1. amorphous As2Se3, reaction Se-Se + H2 → Se-H + H-Se of one molecule with one Se-Se bond, at one 2.37 Å bond picked as typical, with the attacked Se bonded to 1 Se and 1 As, and the leaving Se to 1 Se and 1 As at an angle of 101° to the bond, in the product: r2SCAN+rVV10 (remark: a learned potential made the glass) net atomic charge on the attacked Se (Bader) -0.09 e, Bader effective charge of the departing Se atom -0.14 e, Bader effective charge of the attacking H atom from the molecule -0.05 e, net atomic charge of the transferred H from Bader analysis -0.01 e
2. vitreous GeSe2, reaction Se-Se + CH3OH → Se-OCH3 + H-Se of one molecule with one Se-Se bond, at one 2.34 Å bond picked as typical, with the attacked Se bonded to 1 Se and 1 Ge, and the leaving Se to 1 Se and 1 Ge at an angle of 98° to the bond, in the product: r2SCAN+rVV10 (remark: a learned potential made the glass) net atomic charge on the attacked Se (Bader) 0.24 e, Bader effective charge of the departing Se atom -0.14 e, QTAIM charge of the molecule's O atom -1.04 e, net atomic charge of the transferred H from Bader analysis -0.04 e